Calculations on LiSr3AlAs2Se2 (P2/m) with r2SCAN+rVV10 yield a mass per unit volume of 4.29 g/cm3, a formation energy with respect to competing phases of 7 meV per atom and an atomization energy per atom of 4.16 eV per atom.
Calculations on half-Heusler PtSbSc(111) surface with r2SCAN+rVV10 (remark: may be polar) yield a surface energy of 1.74 J/m².
With HSE, we obtain for AlN4Sc3 (R-3m, no. 166) a theoretical energy gap of 1.26 eV.
With r2SCAN+D4, we obtain for HSQ (H2Si2O3) (R3m, no. 160) a ΔE_f of -1.91 eV per atom.
Calculations on F3LaMg2O3Sr(100) surface (Pmc21, no. 26) with r²SCAN yield a surface energy of 0.90 J/m².
Calculations on Ni2Pd4Pt3(107) surface (I4mm, no. 107) with r²SCAN yield a surface energy of 1.78 J/m².
With r²SCAN, we obtain for Be12Cd3PoTe14 (Imm2, no. 44) a shear modulus of 33 GPa and an E-modulus of 82 GPa.
Calculations on Al2Ca3Ge3O12 garnet with GGA-PBEsol yield a theoretical lowest direct bandgap of 3.69 eV. Experimentally, it has an optical gap of 6.0 eV (garnet, approximate, absorption edge near 210 nm, diffuse reflectance).